Computed values

zinc blende BeO with Zn on 41.7% of the cation sites, stress-free, one quasi-random Be28Zn20O48 cell by r2SCAN+rVV10 => effective coordination number (ECN) of Be 3.9, average bond length l$_{av}$ of Be 1.671 Å, effective coordination number (ECN) of Zn 4.0, average bond length l$_{av}$ of Zn 1.938 Å, effective coordination number (ECN) of O 3.3, average bond length l$_{av}$ of O 1.725 Å
superlattice of alternating (001) layers of rock-salt MgO and BeO, 2 and 1 cation planes in turn, stress-free, space group Cm by r2SCAN+rVV10 (remark: not checked against measurements; the rock-salt cell is probably only metastable; functionals give different forms of the rock-salt cell) => ECN of Be 3, largest beryllium shift from the ideal position 0.87 Å, largest oxygen shift from the ideal position 0.27 Å